Computed values

Ag3P11(11-1) slab in Cm, outermost layer a half layer of Ag, subsurface P, from the bulk band edges
functional: r2SCAN meta-GGA
valence band maximum below the vacuum level: 4.80 eV